amorphous InGaZnO₄, O atom (bonded to 2 Ga and 1 Zn; 3.35 Å from the defect) at an O vacancy holding one H (charge -1; as H on metal; the missing O was bonded to 1 In, 1 Ga and 2 Zn; nearest metals Ga at 2.0 Å, In at 2.1 Å, Zn at 2.3 Å, Zn at 2.4 Å and In at 3.6 Å) by LAK on r2SCAN geometries (remark: such values missed their lab check; a learned potential made the glass; it may ionize in a larger cell; metals trap two of the electrons, and in HSE06 such forms are almost never as stable as charge +1) → ¹⁷O quadrupole coupling constant (C_Q) 4.31 MHz
the reaction CHOH* → HCO* + H* on Al-terminated RuAl(100) by r2SCAN+rVV10//rev-vdW-DF2 (remark: the same calculation in rev-vdW-DF2 missed its lab check) → E_a from the adsorbed reactant 0.68 eV
O vacancy near the amorphous Al₂O₃/amorphous InGaZn₄O₇ interface, 0.2 Å into the a-InGaZn₄O₇ from interface 2 by HSE06 (remark: one site in one model; a metastable level; the glass itself may hold the carrier; this method missed its lab check) → thermodynamic charge-state transition energy (+1/0) measured from the valence band top of amorphous InGaZn₄O₇ 2.09 eV
aqueous conversion of [Zn(C3H6NO2)(H2O)4]⁺ (octahedral, singlet, ligand bound by 1 amine N and 1 carboxyl O) to [Zn(C3H6NO2)(H2O)5]⁺ (octahedral, singlet, ligand bound by 1 amine N), balanced by liquid water; ligand, in any protonation state: β-alaninate by ωB97M-V/SMD//B3LYP-D4 with no outer waters (remark: not checked against measurements) → ΔG° at 25 °C 30.7 kJ/mol